- C18H16CdN14O2 (space group P-1), (2-10) surface, terminated by H over H3N, from the bulk band edges: r²SCAN+rVV10 CBM depth below vacuum 2.8 eV
- silver oxide (Ag3O4) (space group P21/c), (010) surface, terminated by O over Ag and O: DFT-r2SCAN electron work function 6.2 eV
- barium manganese oxide (BaMn3O6) (space group C2/m), (010) surface, terminated by BaMn3O6 over BaMn3O6: DFT-r2SCAN half the trace of the surface stress tensor (tensile positive) 2.1 N/m
- Ba3CaRu2O9 (space group P-3m1), (01-11) surface, ending in O over Ba3O, from the bulk band edges: DFT-r2SCAN CBM depth below vacuum 2.3 eV